Computed values

When tetragonal SrCaBi (P4/nmm, #129) is calculated with r2SCAN+rVV10, the K0 is 32 GPa.
We ran r2SCAN meta-GGA on hexagonal CeAgSn (P63mc, #186) and found that its K0 is 67 GPa.
We ran r2SCAN meta-GGA on orthorhombic Mg8GaAl2 (Immm, #71) and found that its K0 is 47 GPa.
When monoclinic Y4GaSbTe2 (P2/m, #10) is calculated with r2SCAN+rVV10, the K0 is 62 GPa.